Crystal & Space group & System & Functional & Remark & ²⁹Si principal hyperfine coupling constant (smallest in magnitude) [MHz] & Middle principal silicon-29 HFC value by magnitude [MHz] & ²⁹Si principal hyperfine coupling constant of largest magnitude [MHz] \\
\hline
diamond cubic Si & Fd-3m & Bi on Si's site, charge 0, spin 1/2, about Td symmetry, nucleus: Si with 4 Si at 2.36 Å, 6.67 Å from the atom with the most spin, mean of 4 alike & HSE06 & the cell is far too small for this state; the isotropic part lacks core polarization & -6.31 & -6.31 & -6.55 \\
4H-SiC & - & nearest-neighbor Al$_\text{Si}$–Si$_\text{C}$ pair, 4H polytype, charge 0, spin 1/2, on the quasi-cubic site of C and the quasi-cubic site of Si, about C3v symmetry, nucleus: Si with 4 C at 1.90 Å, 3.2 Å from the atom with the most spin & HSE06 & the isotropic part lacks core polarization & -24.1 & -24.1 & -25.0 \\
beta-Si$_{3}$N$_{4}$ & P6$_{3}$/m & nearest-neighbor Hf$_\text{Si}$–V$_\text{N}$ pair, charge -2, spin 1/2, on the N site with 3 Si at a mean 1.74 Å, about Cs symmetry, nucleus: Si with 3 N at 1.80 to 1.82 Å, 2.62 Å from the atom with the most spin, mean of 2 alike & HSE06 & the isotropic part lacks core polarization & 48.7 & 61.1 & 64.0 \\